Computed values

monoclinic Hf0.5Zr0.5O2, space group P21/c, doped with lanthanum (12.5% of cation sites) and containing 3.12% compensating oxygen vacancies, coherent with the (111) plane of the polar phase at +2% biaxial strain, in its own most stable orientation, one SQS supercell (Hf14Zr14La4O62) by PBEsol (remark: not checked against measurements) → mean static dielectric constant at fixed strain 21.9, static ε_zz at fixed strain, z along the film normal, the long axis at about 55° and the twofold axis at about 55° to z, and z within the obtuse angle 22.0, one third of the trace of the optical dielectric tensor 5.17, smallest principal static relative permittivity, strain-clamped 19.3, ε_2^S (static, ε_1^S ≤ ε_2^S ≤ ε_3^S, principal values) 22.4, maximum principal static dielectric constant, strain-clamped 24.1
charge-compensated Y/Ce co-doped polar orthorhombic Hf0.5Zr0.5O2 (Pca2_1) with Y on 12.5% and Ce on 6.25% of cation sites and vacancies on 3.12% of O sites, relaxed lattice parameters and positions (zero stress), one Hf13Zr13Y4Ce2O62 SQS, no configurational averaging by HSE06 (remark: the polar phase is strongly distorted; a more distorted form of the stress-free polar phase is lower) → mean static dielectric constant at fixed strain 27.7, static dielectric tensor component ε_11 at fixed strain, with 1 along the long axis a 22.6, ε_22^S (static) 27.0, static dielectric constant parallel to the polarization axis c at constant strain 33.3
Er-doped tetragonal (P42/nmc) HfO2 with Er on 6.25% of cation sites and compensating vacancies on 1.56% of O sites, coherent with the (111) plane of the polar phase at -2% biaxial strain, in its own most stable orientation, one SQS supercell (Hf30Er2O63) by r2SCAN+rVV10 (remark: this method missed its lab check; the tetragonal cell is distorted, and is tetragonal only on average) → mean static dielectric constant at fixed strain 29.3, static ε^S_33 in the film frame, fourfold axis at ~55° to the film normal 27.9, smallest principal static relative permittivity, strain-clamped 18.4, ε_2^S (static, ε_1^S ≤ ε_2^S ≤ ε_3^S, principal values) 32.7, maximum principal static dielectric constant, strain-clamped 36.9
polar orthorhombic (Pca21) ZrO2 with Be on 3.12% of the cation sites and compensating vacancies on 1.56% of the O sites, (001) film at 0% biaxial strain, one quasi-random Zr31BeO63 cell by r2SCAN+rVV10 (remark: not checked against measurements) → mean static dielectric constant at fixed strain 26.4, ε_zz^S (static, z along the film normal) 30.6, one third of the trace of the optical dielectric tensor 4.97, static dielectric tensor component ε_11 at fixed strain, with 1 along the long axis a 21.5, ε_22^S (static) 27.1, static dielectric constant parallel to the polarization axis c at constant strain 30.6